Simulation summary

When InGaZnO4 (R3m) with W on 6.25% of the In sites (7.7×10²⁰ cm⁻³) (crystal with Ga and Zn in separate layers, periodic array of neutral dopants, at the undoped r2SCAN lattice, site symmetry 3m, no spin-orbit coupling) is calculated with DFT-r2SCAN (remark: not checked against measurements; dopant states pin the Fermi level, so the carrier count is an estimate), the total magnetic moment per dopant is 2.38 Bohr magnetons, the site-projected magnetic moment of W is 1.82 Bohr magnetons and the magnetic moment on the neighbours of W is 0.01 Bohr magnetons.
We ran RPBE//r²SCAN+rVV10 on the reaction Al (adatom) + Sb (top layer) → Al (top layer) + Sb (adatom) (incorporation of an adatom) on clean Si(001)-2×1, with its top layer of Sb (calculated in a cell of 2.36 square nanometers) (remark: not checked against measurements) and found that its incorporation energy (negative if favourable) is -0.03 eV.
We ran r²SCAN+rVV10 on NH2 adsorbed on Ru(0001), with a full layer of H in fcc hollows (coverage 0.99 per nm², reacted: NH3 (with H from the surface, on Ru)) (remark: not checked against measurements; other products may be lower) and found that its reactive chemisorption energy, gas-phase reference (negative = exothermic) is -2.66 eV.
We ran LC-ωPBE-D3(BJ)/SMD//B3LYP-D4 on the aqueous cleavage of the Si-O bond of Si(CH3)2(OH)-OSi(OH)3 (a cluster model of a low-k organosilicate) by H3PO4 (3 further explicit waters, etchant at 1 mol/L, direct path with no adduct) (remark: this method missed its lab check) and found that its free energy of activation ΔG_act (25 °C, max. rise from reactants or any prior minimum) is 93.8 kJ/mol and its per-bond log10 TST rate (rate in s⁻¹) for 1 M etchant at T = 25 °C is -3.6.